Computed values

With HSE06 on r²SCAN geometries, we obtain for an O atom (bonded to 3 Ga; 2.62 Å from the defect) at an O vacancy holding one H (charge -1; as H on metal; the missing O was bonded to 1 In, 1 Ga and 1 Zn; nearest metals Ga at 1.6 Å, Zn at 1.7 Å, In at 2.5 Å, Zn at 3.2 Å and Ga at 3.2 Å) in amorphous In-Ga-Zn-O (In:Ga:Zn = 1:2:1) (remark: such values missed their lab check; a learned potential made the glass; metals trap two of the electrons, and in HSE06 such forms are almost never as stable as charge +1) a ¹⁷O NMR quadrupolar coupling parameter C_Q of 5.16 MHz.
Calculations on Co substituting for Ru at the coincidence interface of RuAl(110) with Ti-terminated TiN(111) (Γ = 1/1.64 atoms/nm², 13:21 interface supercell, twisted by 11.3°, TiN lattice strained 1.7% and -1.2%) with r2SCAN (remark: not checked against measurements; an idealized interface, with no sites tried inside the TiN; the conductor would break within itself first) yield an energy to move a solute from a substitutional site in bulk RuAl to the RuAl fracture surface (negative if bound) of -0.30 eV.